amorphous InGaZnO4 of low density (5.24 g/cm³), In atom (neighbours O at 2.01, 2.08, 2.09 and 2.11 Å; nearest metal Zn at 3.02 Å; 3.68 Å from the defect) at interstitial H (charge 0; as H on metal; nearest metals Zn at 1.8 Å, Ga at 3.1 Å, Zn at 3.2 Å, In at 3.2 Å and In at 3.3 Å) / HSE06 on r2SCAN geometries (remark: a learned potential made the glass; this method's Ga and In couplings were 30 to 70% too small in two measured radicals; the isotropic part lacks core polarization; this form is never the stable one in HSE06) / ¹¹⁵In isotropic hyperfine coupling constant -7.9 MHz / principal ¹¹⁵In hyperfine coupling constant of least magnitude -7.1 MHz / principal hyperfine parameter A<sub>ii</sub> of ¹¹⁵In (second largest in magnitude) -8.0 MHz / largest-magnitude principal value of the ¹¹⁵In hyperfine tensor -8.5 MHz
indium gallium oxide (amorphous, 1 In per 1 Ga), In atom (neighbours O at 2.06, 2.09, 2.11, 2.11 and 2.23 Å; nearest metal Ga at 2.96 Å; 4.76 Å from the defect) at an O vacancy (charge +1; the missing O was bonded to 1 In and 2 Ga; nearest metals Ga at 1.7 Å, In at 1.9 Å, Ga at 2.5 Å, Ga at 3.3 Å and In at 3.4 Å) / r2SCAN (remark: not checked against measurements; a learned potential made the glass; this method's Ga and In couplings were 30 to 70% too small in two measured radicals; the isotropic part lacks core polarization; this form is never the stable one in HSE06) / ¹¹⁵In isotropic hyperfine coupling constant 36.4 MHz / principal ¹¹⁵In hyperfine coupling constant of least magnitude 33.9 MHz / principal hyperfine parameter A<sub>ii</sub> of ¹¹⁵In (second largest in magnitude) 34.2 MHz / largest-magnitude principal value of the ¹¹⁵In hyperfine tensor 41.1 MHz
amorphous indium gallium zinc oxide with an atomic ratio of In:Ga:Zn = 3:2:1, In atom (neighbours O at 2.00, 2.12, 2.16 and 2.19 Å; nearest metal Ga at 2.83 Å; 1.94 Å from the defect) at an O vacancy (charge +1; the missing O was bonded to 3 In and 1 Ga; nearest metals Ga at 1.5 Å, In at 1.9 Å, In at 2.3 Å, In at 2.9 Å and Ga at 3.7 Å) / HSE06 on r2SCAN geometries (remark: not checked against measurements; a learned potential made the glass; this method's Ga and In couplings were 30 to 70% too small in two measured radicals; the isotropic part lacks core polarization; this form is never the stable one in HSE06) / ¹¹⁵In isotropic hyperfine coupling constant 850 MHz / principal ¹¹⁵In hyperfine coupling constant of least magnitude 786 MHz / principal hyperfine parameter A<sub>ii</sub> of ¹¹⁵In (second largest in magnitude) 790 MHz / largest-magnitude principal value of the ¹¹⁵In hyperfine tensor 975 MHz
amorphous indium gallium zinc oxide with an atomic ratio of In:Ga:Zn = 2:1:1, In atom (neighbours O at 2.10, 2.13, 2.17, 2.17 and 2.19 Å; nearest metal In at 3.16 Å; 2.13 Å from the defect) at an O vacancy (charge +1; the missing O was bonded to 3 In; nearest metals In at 1.8 Å, In at 2.1 Å, In at 2.3 Å, In at 3.1 Å and Ga at 3.3 Å) / LAK on r2SCAN geometries (remark: not checked against measurements; a learned potential made the glass; it may ionize in a larger cell; the isotropic part lacks core polarization; this form is never the stable one in HSE06) / ¹¹⁵In isotropic hyperfine coupling constant 617 MHz / principal ¹¹⁵In hyperfine coupling constant of least magnitude 588 MHz / principal hyperfine parameter A<sub>ii</sub> of ¹¹⁵In (second largest in magnitude) 590 MHz / largest-magnitude principal value of the ¹¹⁵In hyperfine tensor 672 MHz
amorphous indium gallium zinc oxide with an atomic ratio of In:Ga:Zn = 3:1:1, metal with the most spin at an O vacancy (charge +1) / r2SCAN (remark: not checked against measurements; a learned potential made the glass; this method's Ga and In couplings were 30 to 70% too small in two measured radicals; the isotropic part lacks core polarization; such forms are almost never the stable ones; some sites may ionize in a larger cell; some sites aren't minima in HSE06) / isotropic ¹¹⁵In hyperfine coupling (mean over 16 sites where that is In) 2424 MHz / isotropic ¹¹⁵In HFCC (minimum over 16 sites with In as that atom) 1172 MHz / isotropic part of the ¹¹⁵In hyperfine tensor (highest across 16 sites where the atom concerned is In) 6395 MHz / scatter (1σ) of the isotropic ¹¹⁵In hyperfine coupling (over 16 sites where that is In) 1302 MHz / isotropic ¹¹⁵In hyperfine coupling (mean over the 12 sites where it's bonded to 4 O) 2352 MHz / isotropic ¹¹⁵In hyperfine coupling (mean over the 3 sites where it's bonded to 5 O) 1391 MHz
amorphous In-Ga-Zn oxide (In:Ga:Zn = 1:1:2), In atom (neighbours O at 2.11, 2.11, 2.11 and 2.17 Å; nearest metal Zn at 3.07 Å; 2.05 Å from the defect) with the most spin in its sphere at an O vacancy (charge +1; the missing O was bonded to 1 In, 1 Ga and 2 Zn; nearest metals Zn at 1.8 Å, In at 2.0 Å, Zn at 2.3 Å, Ga at 2.5 Å and Zn at 3.2 Å) / r2SCAN (remark: not checked against measurements; a learned potential made the glass; it may ionize in a larger cell; this method's Ga and In couplings were 30 to 70% too small in two measured radicals; the isotropic part lacks core polarization; this form is never the stable one in HSE06) / ¹¹⁵In isotropic hyperfine coupling constant 2302 MHz / principal ¹¹⁵In hyperfine coupling constant of least magnitude 2250 MHz / principal hyperfine parameter A<sub>ii</sub> of ¹¹⁵In (second largest in magnitude) 2255 MHz / largest-magnitude principal value of the ¹¹⁵In hyperfine tensor 2400 MHz
amorphous indium gallium zinc oxide with an atomic ratio of In:Ga:Zn = 1:3:2, In atom (neighbours O at 2.01, 2.04, 2.06 and 2.10 Å; nearest metal Zn at 2.88 Å; 4.49 Å from the defect) at an O vacancy (charge +1; the missing O was bonded to 2 Ga and 1 Zn; nearest metals Ga at 1.7 Å, Zn at 2.9 Å, Ga at 3.0 Å, Ga at 3.1 Å and Ga at 3.3 Å) / LAK on r2SCAN geometries (remark: not checked against measurements; a learned potential made the glass; the isotropic part lacks core polarization; this form is never the stable one in HSE06) / ¹¹⁵In isotropic hyperfine coupling constant 219 MHz / principal ¹¹⁵In hyperfine coupling constant of least magnitude 214 MHz / principal hyperfine parameter A<sub>ii</sub> of ¹¹⁵In (second largest in magnitude) 214 MHz / largest-magnitude principal value of the ¹¹⁵In hyperfine tensor 229 MHz
indium zinc oxide (amorphous, 1 In per 2 Zn), In atom (neighbours O at 2.08, 2.14, 2.14, 2.18 and 2.24 Å; nearest metal Zn at 2.93 Å; 7.38 Å from the defect) at an O vacancy (charge +1; the missing O was bonded to 1 In and 3 Zn; nearest metals In at 2.2 Å, Zn at 2.4 Å, Zn at 2.5 Å, Zn at 2.6 Å and Zn at 3.3 Å) / r2SCAN (remark: not checked against measurements; a learned potential made the glass; the structure isn't a minimum in HSE06; it may ionize in a larger cell; this method's Ga and In couplings were 30 to 70% too small in two measured radicals; the isotropic part lacks core polarization; this form is never the stable one in HSE06) / ¹¹⁵In isotropic hyperfine coupling constant 17.2 MHz / principal ¹¹⁵In hyperfine coupling constant of least magnitude 16.8 MHz / principal hyperfine parameter A<sub>ii</sub> of ¹¹⁵In (second largest in magnitude) 16.9 MHz / largest-magnitude principal value of the ¹¹⁵In hyperfine tensor 17.8 MHz